First-principles data

crystal, space group, system, functional, remark, result
TeO₂ glass, -, "reaction Te-O + H2O → Te-OH + H-O of one molecule with one Te-O bond, for the bond with the lowest-lying transition state identified", r²SCAN on r²SCAN+rVV10 geometries, "barely checked against measurements; a learned potential made the glass; probably about 0.2 eV too low, to judge by coupled cluster on molecules; the molecule may have easier ways to react; a higher saddle may lie on the way; includes the molecule's move from another atom, where it may react more easily", Ea (from the molecule's lowest state next to the bond) 0.66 eV
"dangling bond on a Si atom back-bonded to three Si atoms, with O added, near the interface between Al₂O₃ and Si(001)", -, "depth 0.9 Å in the Si, upper (001) face against Al₂O₃, interface 1", r2SCAN, one site in one model; shallow levels aren't counted; a lower structure may be missing; the passivant also bonds to other atoms, single stable charge state over the full range of EF in the Si gap -1 e
monoclinic HfO₂, #14, "complex formed by a Zr substitutional on Hf and a S substitutional on O, charge +1, spin 1/2, on the O site with 3 Hf at a mean 2.08 Å, about C1 symmetry, nucleus: Zr with 6 O at 2.04 to 2.23 Å and 1 S at 2.89 Å, part of the defect, 2.89 Å from the atom with the most spin", r²SCAN on HSE06 geometries, this charge is never the stable one; the isotropic part lacks core polarization; in a test radical the isotropic part was over 25% off the all-electron value, Zr-91 spin-dipolar hyperfine constant A_dip (A∥ = A_iso + 2A_dip) -3.05 MHz
CH3O adsorbed on Ru(0001) precovered with 1.3 dmpd per nm², -, "1.59 nm² cell, dmpd: 2,4-dimethylpentadienyl", optB88-vdW//rev-vdW-DF2, the same calculation in rev-vdW-DF2 missed its lab check on clean surfaces; the clean surface's cell may differ in width, "E_ads − E_ads(clean surface), positive if weaker 0.15 eV"
dissociation of adsorbed H₂O₂ into 2 adsorbed OH on Ir(111) with 2.9 preadsorbed CH₂CHCH₂ per nm², -, in-plane cell area 1.03 nm², RPBE//rev-vdW-DF2, not checked against measurements, ΔrE for separately adsorbed species -2.13 eV
"Hf₀.₅Zr₀.₅O₂:La,Mo (12.5 and 6.25 cat%, respectively) in the monoclinic P21/c phase", -, "zero pressure, one Hf₁₃Zr₁₃La₄Mo₂O₆₄ SQS", r²SCAN+rVV10, the monoclinic phase is strongly distorted, "average clamped static dielectric constant 33.8; minimum principal static dielectric constant (clamped, constant strain) 19.2; intermediate principal clamped static permittivity ε^S 33.1; highest principal static relative permittivity at constant strain 49.1"
V_O near the a-HfO₂/1L-MoS₂ interface, -, "at a depth of 3.0 Å in amorphous HfO₂ from interface 2, 4-fold coordinated by Hf", HSE06+D3(BJ), one site in one model; one charge is only metastable; this method missed its lab check, "thermodynamic charge transition level ε(+1/0) relative to the valence band maximum of monolayer MoS₂ 2.80 eV; (+1/0) charge transition level relative to the monolayer MoS₂ CBM, measured downward -0.68 eV; +1/0 CTL referenced to the VBM of amorphous HfO₂ 3.70 eV; (+1/0) charge transition level below the CBM of amorphous HfO₂ 1.86 eV"
cubic MgZn₃Se₄, #215, "Br substitutional on Se, alloy with ordered site occupancies, growth conditions best suited to forming the defect, μ_Br − μ_Br(elemental) = -1.95 eV, μ_Se − μ_Se(elemental) = -1.7 eV", r²SCAN with HSE06 band edges + a hydrogenic model with r²SCAN's band mass, not checked against measurements, "formation energy (charge 0, Fermi level at VBM) 1.63 eV"